DFT results

tetragonal Ba2Au in I4/mmm, #139, substitutional calcium impurity at the barium site, 1 of 18 replaced | MACE-MPA-0 (machine-learned potential) | substitution energy: 0.05 eV
Zr2PtS6 in P-3m1, V substituting for Pt, 1 in 4 | MACE-MPA-0+D3(BJ) (machine-learned potential) | substitution energy: -0.60 eV
Sr2MgAu4Si3 in P-4m2, Ga substituting for Si (4-fold site), 1 in 12 | r²SCAN | substitution energy: -0.28 eV
filled skutterudite LaRu4As12 in Im-3, Ir substituting for Ru, 1 in 8 | r²SCAN | substitution energy: -0.91 eV